At the RPBE ΔSCF on r2SCAN+rVV10 geometries level, a Si atom (bonded to H and 3 N) of intact adsorbed SiH(NMe2)3 on bare RuAl(110) (coverage 1.00 per nm²) (remark: not checked against measurements; at best metastable, as a reacted form is lower; the hole is probably overscreened in this small cell) shows a core-level Si 2p3/2 binding-energy shift (relative to Si bonded to H and 3 N in gaseous SiH(NMe2)3, after adding the adsorbate-free surface's work function) of 0.40 eV.

At the scalar-relativistic CCSD(T) level, a neutral V atom interacting with a neutral Ge atom in vacuum (lowest potential curve found, separated-atom asymptote set to zero) (remark: not checked against measurements) shows a two-body interaction energy at 0.6 Å separation of 668.2 eV, a two-body interaction energy at 0.7 Å separation of 397.4 eV, a two-body interaction energy at 0.8 Å separation of 250.3 eV, a two-body interaction energy at 0.9 Å separation of 159.6 eV, a two-body interaction energy at 1 Å separation of 101.7 eV and a two-body interaction energy at 1.1 Å separation of 64.04 eV.

At the ωB97X-D3(BJ) level, the gas-phase reaction RuCp2 + SiF(OSiH3)3 → RuCpF + Si(OSiH3)3(cyclo[CHCHCHCHCH]) (second reactant: a molecular model of a fluoride; surface modeled: silica) shows a reaction entropy ΔSr (298 K, 1 bar) of 47.5 J/(mol K) and a ΔZPE_rxn of -5.5 kJ mol⁻¹.

According to r²SCAN, Si3Ge (P-4m2) with Ga on 1.04% of the Si sites (3.8×10²⁰ cm⁻³) (ordered alloy, periodic array of neutral dopants, site beside 2 Si and 2 Ge, at the undoped r2SCAN lattice, a competing form, moved to the site beside 4 Si, site symmetry -42m) (remark: not checked against measurements) has an energy relative to the preferred form with site symmetry mm2 of 0.12 eV, a mean NN distance dNN of Ga of 2.380 angstrom and a Ga offset from the regular lattice position of 0.00 angstrom.

At the r²SCAN level, Zr solute atom at the [11̄0]-axis Σ11 symmetric tilt CSL boundary on the (113) plane of fcc Cu (solute at the Cu site with the most free volume, 1 atom per 0.85 nm²) (remark: this method missed its lab check) shows a segregation energy ΔE_seg from a bulk Cu substitutional site (negative if bound) of -0.45 eV.

According to r2SCAN+rVV10, the reaction Si-N + NH3 → Si-NH2 + H-N of one molecule with one Si-N bond in a-Hf₂Si₂O₅N₂ (at one 1.78 Å bond picked for a low transition state and for a low product, with the attacked Si bonded to 3 O and 1 N, and the leaving N to 3 Si at angles of 116° and 120° to the bond) (remark: this method missed its lab check on reaction energies; a learned potential made the glass; other bonds change too; the search is unsure in glasses with a metal) has a reaction energy relative to the gas-phase molecule and the pristine glass (negative = exothermic) of -1.48 eV.

At the ωB97X-D3(BJ) level, the gas-phase ligand-exchange reaction TaCl₅ + BH₃ → TaHCl₄ + BH₂Cl shows a length of the new tantalum–hydrogen bond in the first reaction product of 1.73 angstrom, a Ta–H Mayer bond order in the first product (new bond) of 0.96 and a Hirshfeld partial charge on the Ta atom of the first product of 0.58 e.

According to scalar-relativistic LDA, a neutral W atom interacting with a neutral Au atom in vacuum (lowest potential curve found, separated-atom asymptote set to zero) (remark: not checked against measurements; lacks spin-orbit coupling, which matters here) has a two-body interaction energy at 1.1 Å separation of 189.3 eV, a two-body interaction energy at 1.2 Å separation of 117.7 eV, a two-body interaction energy at 1.3 Å separation of 73.54 eV, a two-body interaction energy at 1.4 Å separation of 45.70 eV, a two-body interaction energy at 1.5 Å separation of 28.00 eV and a two-body interaction energy at 1.6 Å separation of 16.58 eV.

According to B2GP-PLYP-D3(BJ)//ωB97X-D3(BJ), gaseous AlMe2(OCH2CF3) (name: dimethyl(2,2,2-trifluoroethoxo)aluminium) (remark: not checked against measurements) has a first vertical ionization energy of 10.05 eV, an adiabatic IP (cation undergoes rearrangement) of 8.84 eV, an adiabatic electron affinity of 0.18 eV and an anion vertical detachment energy of 1.12 eV.

At the HSE level, Cl_Sb in zinc-blende indium(III) antimonide (space group F4̄3m, #216) (Δμi = 0 for all elements, relative to the elemental phases) (remark: an unsure finite-size correction; not checked against measurements) shows a formation energy with the Fermi level at midgap of -0.25 eV, a defect charge state q (EF at midgap) of 2 e and an E_f(q = +2, EF = E_VBM) of -0.61 eV.

According to PBE0-D3(BJ)//ωB97X-D3(BJ), the gas-phase dissociation SiH2(iBu) → SiH(iBu) + H (remark: not checked against measurements) has a 0 K bond dissociation energy of 2.95 eV.

According to r2SCAN molecular dynamics, one impact of a neutral 6.8 eV Xe atom on bare Pt(111) (incident at 45° from the normal, on a line that passes 1.30 Å from Pt at the top and 0.93 Å from Pt at the top, slab at 0 K) (remark: not checked against measurements; one trajectory, not a mean) has a N_broken (slab bonds, final) of 0.00.